Q: What does PET-OMat-S (machine-learned potential) give for Pd1 Si1 Zr1 in P-62m, hexagonal (remark: without LO-TO splitting)?
A: The highest Γ-point phonon frequency is 345 1/cm.

Q: What does SevenNet-0 (machine-learned potential) give for Co8 Nb1 Ta2 W1 in P-4m2, tetragonal (remark: without LO-TO splitting)?
A: The highest Γ-point phonon frequency is 330 1/cm.

Q: What does PET-MAD-S 1.6 (machine-learned potential) give for Ag1 Cl6 Cu1 in P312, trigonal (remark: without LO-TO splitting)?
A: The highest Γ-point phonon frequency is 275 1/cm.

Task: estimate the PET-OMAD-S (machine-learned potential) result for HfScCu2Si2 in P21/m (remark: without LO-TO splitting).
Answer: highest Γ-point phonon frequency 370 1/cm

Q: What does PET-MAD-S 1.6+D3(BJ) (machine-learned potential) give for Hf4 S3 Se7 Sn1 in P3m1, trigonal (remark: without LO-TO splitting)?
A: The highest Γ-point phonon frequency is 337 1/cm.

Q: What does PET-OMAD-S (machine-learned potential) give for Ti4SiC3 MAX phase (remark: without LO-TO splitting)?
A: The highest Γ-point phonon frequency is 679 1/cm.

Q: What does MACE-MPA-0 (machine-learned potential) give for BaTiH4 in R-3m (remark: without LO-TO splitting)?
A: The highest Γ-point phonon frequency is 1497 1/cm.

Q: What does MACE-MPA-0 (machine-learned potential) give for SrAg3 in Pmmn (remark: without LO-TO splitting)?
A: The highest Γ-point phonon frequency is 143 1/cm.

Q: What does SevenNet-0 (machine-learned potential) give for As1 B2 K1 O6 in R-3, rhombohedral (remark: without LO-TO splitting)?
A: The highest Γ-point phonon frequency is 1185 1/cm.

Task: estimate the CHGNet 0.3.0+D3(BJ) (machine-learned potential) result for C6H10N2O4 in Ibam (at 1.5 GPa) (remark: without LO-TO splitting).
Answer: highest Γ-point phonon frequency 3075 1/cm

Task: estimate the SevenNet-l3i5 (machine-learned potential) result for manganese(III) oxide (Mn2O3) in R-3, rhombohedral (biaxial ε_∥ = -1%, (0001) plane) (remark: doubtful; without LO-TO splitting).
Answer: highest Γ-point phonon frequency 568 1/cm

Q: What does PET-OMat-S+D3(BJ) (machine-learned potential) give for Ag1 Cl3 Co1 in Cmc21, orthorhombic (remark: without LO-TO splitting)?
A: The highest Γ-point phonon frequency is 323 1/cm.

Q: What does SevenNet-0 (machine-learned potential) give for O1 Pt1 Ti3 in Pm-3m, cubic (remark: without LO-TO splitting)?
A: The highest Γ-point phonon frequency is 210 1/cm.

Task: estimate the PET-OMat-S (machine-learned potential) result for As1 Cd1 Cs2 H1 in P21/m, monoclinic (remark: without LO-TO splitting).
Answer: highest Γ-point phonon frequency 1092 1/cm

Q: What does PBEsol give for Bi2 Cd1 Sn2 in I4/mmm, tetragonal (remark: without LO-TO splitting)?
A: The highest Γ-point phonon frequency is 172 1/cm.

Task: estimate the PET-OMat-S (machine-learned potential) result for YFeIn in C2/m (remark: without LO-TO splitting).
Answer: highest Γ-point phonon frequency 260 1/cm